{"compound": "the gas-phase dissociative ionization e⁻ + SiMe2Cl2 → SiMe2Cl + Cl⁺ + 2 e⁻", "method": "ωB97M-V//ωB97X-D3(BJ)", "remark": "not checked against measurements", "thermochemical threshold at 0 K [eV]": 18.01}
{"compound": "bare W(110) versus amorphous Si2N2O with 1.7 NH2, 3.4 OH and 3.4 NH per nm²", "system": "initial uptake of tetrakis(dimethylamido)hafnium with no inhibitor, P_prec = 10 Pa", "method": "transition-state theory on rev-vdW-DF2//r2SCAN+rVV10 (no better than guessing on published processes)", "remark": "this method missed its lab check on sticking probabilities; first steps on ideal surfaces, not a film's selectivity; one patch of a glass that a learned potential made; the slab has a lower form; this approach missed its lab check on selectivity; uptake on W(110) may be too high", "log10 of the uptake rate ratio of W(110) to Si2N2O at 150 °C": 2.5, "log10 of the uptake rate ratio of W(110) to Si2N2O at 250 °C": 4.5, "log10 of the uptake rate ratio of W(110) to Si2N2O at 350 °C": 5.9}
{"compound": "amorphous In-Ga-Zn oxide (In:Ga:Zn = 1:3:6)", "system": "O atom (bonded to 1 Ga and 3 Zn; 2.67 Å from the defect) at an O vacancy (charge +2; the missing O was bonded to 1 Ga and 3 Zn; nearest metals Zn at 2.2 Å, Ga at 2.5 Å, Zn at 2.6 Å, Zn at 2.7 Å and Zn at 3.4 Å)", "method": "LAK on r2SCAN geometries", "remark": "such values missed their lab check; a learned potential made the glass", "nuclear quadrupole coupling constant C_Q of ¹⁷O [MHz]": 3.39}
{"compound": "gaseous 4-ClC6H4NH2⁺", "system": "doublet, cation of: 4-chloroaniline", "method": "ωB97X-D3(BJ)", "N–H bond length [Å]": 1.012, "N–C bond length [Å]": 1.328, "length of the shortest C-C bond [Å]": 1.368, "longest C–C bond distance [Å]": 1.438, "C–H bond length [Å]": 1.093, "C–Cl bond length [Å]": 1.683}
{"compound": "reaction TiF4* + Si* → TiF3* + SiF* on Si-terminated C49-TiSi2(021) (axes a < c < b)", "method": "rev-vdW-DF2", "remark": "this method missed its lab check; DFT didn't follow the whole path", "reaction barrier referenced to the separately adsorbed reactants [eV]": 0.27}
{"compound": "amorphous InGaZnO4", "system": "Ga atom (bonded to 5 O; to 4 O without the defect; 2.32 Å from the defect) at interstitial H (charge +1; as a hydroxyl; nearest metals Ga at 2.3 Å, Zn at 2.6 Å, In at 2.8 Å, In at 2.9 Å and In at 3.0 Å)", "method": "r2SCAN", "remark": "such values missed their lab check; a learned potential made the glass; includes a lasting rearrangement of the glass", "C_Q(⁷¹Ga) [MHz]": -17.1, "η_Q": 0.41}
{"compound": "gas-phase reaction OsCp2 + H2O → OsCp(OH) + CpH", "method": "CCSD(T)//PBE0-D3(BJ)", "remark": "not checked against measurements", "enthalpy of reaction at 298 K [kJ/mol]": 264.4}
{"compound": "sinoite (disilicon dinitride oxide)", "system": "bismuth-for-silicon substitution (Bi_Si)", "method": "DD-RSH-CAM", "shortest Bi–O separation, defect charge -4 [Å]": 2.50, "Δr(Bi) from the lattice site, q = -4 [Å]": 1.50, "shortest Bi–O separation, defect charge -5 [Å]": 2.28, "Δr(Bi) from the lattice site, q = -5 [Å]": 1.71}
{"compound": "aluminium", "space_group": "Fm-3m, cubic", "system": "free-standing 1.15 nm thick (111) film, 5-atomic-layer slab, ordered Cl adsorption on the top side at a coverage of 7.3 × 10¹⁴ atoms/cm²", "method": "PBEsol on rescaled r2SCAN geometries", "Fermi-level DOS normalized per conductor atom [states/(eV atom)]": 0.394}
{"compound": "adsorbed cyclo[CH(SiH)CHCHCHCH] on the Si-terminated TaSi2(10-12) surface", "method": "RPBE//rev-vdW-DF2", "remark": "the same calculation in rev-vdW-DF2 missed its lab check", "formation energy w.r.t. SiH4(g) + CH4(g) + H2(g) [eV]": 6.27}
{"compound": "gaseous Al(vinyl)2", "system": "name: divinylaluminium", "method": "ωB97M-V//ωB97X-D3(BJ)", "RMS radius of the orbital vacated by vertical ionization [Å]": 1.8}
{"compound": "gaseous Mo(tBu)Cl5", "system": "name: (tert-butyl)pentachloromolybdenum", "method": "ωB97X-D3(BJ)", "remark": "the neutral has a lower form", "molybdenum–carbon distance (centre to ligand) [Å]": 2.283, "shortest centre–ligand Mo–Cl bond distance [Å]": 2.246, "maximum Mo–Cl distance (central atom to ligand) [Å]": 2.359, "smallest C–Mo–Cl bond angle [deg]": 75, "largest C–Mo–Cl bond angle [deg]": 153, "minimum bond angle θ(Cl–Mo–Cl) [deg]": 78}
{"compound": "gaseous SbH2(OMe)⁺", "system": "doublet, cation of: dihydrido(methoxo)antimony", "method": "ωB97X-D3(BJ)", "Hirshfeld charge of the antimony atom [e]": 0.81, "charge from Hirshfeld population analysis on each terminal H bound to the central Sb [e]": 0.05, "Hirshfeld (stockholder) charge of coordinated methoxide [e]": 0.08, "Hirshfeld N_α − N_β for the Sb atom": 0.57, "Hirshfeld spin population on each terminal H atom bonded to the central Sb": 0.09, "Hirshfeld spin population on the methoxo ligand": 0.27}
{"compound": "aqueous oxidation of the Si-Si bond of Si(SiH3)F2-SiH3 (a cluster model of silicon) by H2O2 with H3O⁺", "system": "3 extra explicit H2O, preassociated etchant at 1 mol/L, multistep oxidation", "method": "r2SCAN-D4/SMD//B3LYP-D4", "remark": "this method missed its lab check; the change with temperature is unreliable", "log10 of the per-bond transition state theory rate in s⁻¹ at 80 °C with 1 M preformed etchant complex": 4.8}
{"compound": "Mo(110), with half a layer of O in threefold hollows (2×1)", "system": "Si atom (bonded to O and 3 C) of intact adsorbed SiMe3(OMe), coverage 0.89 per nm²", "method": "r2SCAN on r2SCAN+rVV10 geometries", "remark": "at best metastable, as a reacted form is lower", "ground-state QTAIM charge of Si [e]": 2.87}
{"compound": "otherwise H-covered Si(001)-2×1", "system": "band of the antisymmetric Ge-H stretch of GeH3 bonded to Si (4 modes per cell) at the reacting site after the step Ge2H6(g) → GeH3* + GeH3* (at the two atoms of one dimer (bare Si and bare Si)), 2.4 nm² cell", "method": "r2SCAN+rVV10", "remark": "the product may have lower forms", "mean harmonic wavenumber weighted by IR intensity [cm⁻¹]": 2138, "ν_anh (Morse estimate) [cm⁻¹]": 2061, "harmonic frequency with H replaced by D [cm⁻¹]": 1524}
{"compound": "amorphous TiO2 surface with an OH density of 4.1 nm⁻²", "system": "reaction O-H* + Ru(tmm)(CO)3 → O-Ru(CO)3(tmm·H)* (Ru(tmm)(CO)3 = tricarbonyl(trimethylenemethane)ruthenium) at a full inhibitor layer of butylphosphonic acid (bound by BuPO3H2 + OH* → PC4H10O3* + H2O; 3.4 per nm²), 1.46 nm² supercell", "method": "ωB97M-V//r2SCAN+rVV10", "remark": "not checked against measurements; from a constrained structure, not a true saddle; one patch of a glass that a learned potential made", "energy of the transition state with respect to the separated reactants [eV]": 5.43, "activation energy E_a referenced to the adsorbed state [eV]": 6.22}
{"compound": "Al substituting for Si at the coincidence interface of C54 TiSi2(001) with Ru(0001)", "system": "substituting on the most open Si site, one solute atom per 0.79 nm², matched at 1:3 surface cells, rotated by 29.9°, Ru strained by 2% and 1.4%, with a the shortest axis and c the longest", "method": "r2SCAN", "remark": "not checked against measurements; an idealized interface, with no sites tried inside the Ru", "segregation energy E_seg (zero: solute substituting in bulk TiSi2, negative: bound) [eV]": -0.05}
{"compound": "gaseous 1,3-C4F6", "system": "name: hexafluoro-1,3-butadiene", "method": "binary-encounter-Bethe (BEB) theory on Hartree-Fock orbitals with an ωB97M-V threshold", "remark": "not checked against measurements; its ionization threshold is unsure", "total electron ionization cross section at 10 eV [Å²]": 0.00926, "total electron ionization cross section at 12 eV [Å²]": 0.212, "total electron ionization cross section at 15 eV [Å²]": 0.671, "total electron ionization cross section at 20 eV [Å²]": 1.47, "total electron ionization cross section at 30 eV [Å²]": 4.49, "total electron ionization cross section at 50 eV [Å²]": 8.43}
{"compound": "clean AlAs(110)", "system": "band of the bend of AsH bonded to Al and C (the higher in wavenumber of 2 such; one mode per cell) at the reacting site after the step AsH2C(CH3)3(g) → AsHC(CH3)3* + H* (at two bonded surface atoms (bare Al and bare As)), 1.4 nm² cell", "method": "r2SCAN+rVV10", "remark": "the product may have lower forms", "ω_harm [cm⁻¹]": 729, "harmonic frequency with H replaced by D [cm⁻¹]": 527}
{"compound": "gas-phase dissociative electron attachment e⁻ + Ni(CO)2(SMe2) → Ni(CO)2⁻ + Me2S", "method": "PBE0-D3(BJ)//ωB97X-D3(BJ)", "remark": "not checked against measurements; the double hybrid and the other functionals disagree", "thermochemical threshold at 0 K [eV]": 0.50}
{"compound": "4H-SiC", "space_group": "P63mc", "system": "W on Si's site, 4H polytype, quasi-cubic (k) Si site, charge +2", "method": "r2SCAN", "radial distance R of the 4 nearest C atoms from W [Å]": 1.96, "stretching force constant between tungsten and each of its 4 nearest carbon atoms [eV/Å²]": 19.2}
{"compound": "gas-phase reaction Ru(C2H5)Cp(CO) + B(OH)(OSiH3)2 → RuH(OB(OSiH3)2)(C2H5)Cp(CO)", "system": "second reactant: a molecular model of boron's hydroxyl; surface modeled: silica", "method": "transition-state theory with Eckart tunneling on r2SCAN-D4//ωB97X-D3(BJ)", "remark": "not checked against measurements", "log10 of the high-pressure-limit rate constant (cm³ molecule⁻¹ s⁻¹) at 100 °C": -24.3, "log10 of the high-pressure-limit rate constant (cm³ molecule⁻¹ s⁻¹) at 200 °C": -22.6, "log10 of the high-pressure-limit rate constant (cm³ molecule⁻¹ s⁻¹) at 300 °C": -21.5, "log10 of the high-pressure-limit rate constant (cm³ molecule⁻¹ s⁻¹) at 400 °C": -20.7}
{"compound": "solid Pd(C9H12F6NO2)2 (C9H12F6NO2 has SMILES COCCN=C(C)CC([O-])(C(F)(F)F)C(F)(F)F)", "system": "molecular crystal, space group P-1, 1 formula unit per primitive cell", "method": "rev-vdW-DF2", "mass density [g cm⁻³]": 1.886, "lowest optical phonon frequency ω_opt(Γ) [cm⁻¹]": 26}
{"compound": "AlN (wurtzite), Zr content 12.5% of cation sites, compensating cation vacancies 4.17% of cation sites", "system": "zero stress, one Al40Zr6N48 special quasirandom structure (SQS)", "method": "HSE06 on r2SCAN+rVV10 geometries", "remark": "this method missed its lab check", "calculated band gap E_g (counting any defect levels) [eV]": 3.6}
{"compound": "hexagonal gallium(III) nitride", "system": "magnesium–vacancy defect pair (Mg_Ga–Vac_N), charge +1, spin 1/2, about Cs symmetry, nucleus: Ga with 4 N at 1.93 to 2.00 Å, 6.25 Å from the atom with the most spin", "method": "DD-PBE0 on HSE06 geometries", "remark": "this charge is never the stable one", "⁶⁹Ga quadrupole coupling constant [MHz]": 14.9, "Voronoi spin population of the atom [electrons]": 0.004}
{"compound": "Pca2_1 ZrO2 (100) slab in vacuum (6 cation layers)", "system": "bulk spontaneous polarization along [001], 2×1 surface supercell, clean faces", "method": "LDA on r2SCAN+rVV10 geometries", "remark": "not checked against measurements", "specific surface energy (mean of both faces) [J m⁻²]": 1.7, "energy with respect to the bulk monoclinic (P21/c) phase [meV per cation]": 505.4, "energy of the uncleaved crystal above the bulk monoclinic phase (space group P21/c) [meV per cation]": 40.1, "vacuum-level difference ΔE_vac between the two sides (absolute value) [eV]": 0.00}
{"compound": "Pca2₁ HfO2 with 12.5% Sn on the cation sites", "system": "zero stress, one Hf28Sn4O64 special quasirandom structure (SQS)", "method": "PBEsol", "remark": "not checked against measurements", "average high-frequency dielectric constant ε_∞": 5.14}
{"compound": "gaseous Mo(MeCp)(CO)⁻", "system": "triplet, anion of: carbonyl(methylcyclopentadienyl)molybdenum", "method": "ωB97M-V//ωB97X-D3(BJ)", "remark": "the singlet is spin-contaminated, so the true gap may differ much; a ground state's spin is unsure", "S–T gap E_singlet − E_triplet (without ZPVE) [eV]": 0.02}
{"compound": "interstitial O in the near-interface region of the Al2O3/GaN(0001) system", "system": "3.1 Å into the amorphous Al2O3 from interface 1, the Ga face, (0001), of GaN against Al2O3, bonded to 2 Al + 1 O at charge 0, bonded to 3 Al at charge -2", "method": "HSE06", "remark": "one site in one model; this method missed its lab check", "effective correlation energy U (negative for negative-U behavior), charge state -1 [eV]": -0.50}
{"compound": "clean W(110) surface", "system": "isopropoxodimethylaluminium adsorbed on a full inhibitor layer of bis(dimethylamino)dimethylsilane (bound by SiMe2(NMe2)2 → SiC4H12N* + C2H6N*; 1.3 per nm²), 1.48 nm² supercell", "method": "transition-state theory on r2SCAN+rVV10", "remark": "not checked against measurements; with estimated vibrations", "Arrhenius desorption activation energy of the intact molecule at 250 °C [eV]": 0.53, "log₁₀ of the Arrhenius prefactor for desorption of the intact molecule, in s⁻¹, at 250 °C": 17.6, "log10 of the rate coefficient for molecular desorption in s⁻¹ at 150 °C": 11.3, "log10 of the rate coefficient for molecular desorption in s⁻¹ at 250 °C": 12.5}
{"compound": "amorphous SiO2 surface with an OH density of 4.1 nm⁻²", "system": "reaction O-H* + Hf(NMe2)4 → O-Hf(NMe2)3* + HNMe2 (Hf(NMe2)4 = tetrakis(dimethylamido)hafnium) at a full inhibitor layer of bis(dimethylamino)dimethylsilane (bound by SiMe2(NMe2)2 + H* → SiC4H12N* + C2H7N; 2.1 per nm²), less one molecule per cell,, in-plane cell area 1.45 nm², pressure of the gas 10 Pa", "method": "transition-state theory on HSE06-D3(BJ)//r2SCAN+rVV10", "remark": "not checked against measurements; from a constrained structure, not a true saddle; one patch of a glass that a learned potential made; the reference layer relaxed to a lower form; the slab has a lower form; with estimated vibrations", "activation energy for reaction out of the adsorbed state from the Arrhenius equation at 250 °C [eV]": 0.24, "log10 of the forward rate constant from the adsorbed state (s⁻¹) at 250 °C": 7.6, "log10 of the backward rate constant (s⁻¹) at 250 °C": 0.8, "log10 γ (γ = reaction probability per collision) at 250 °C": -3.8}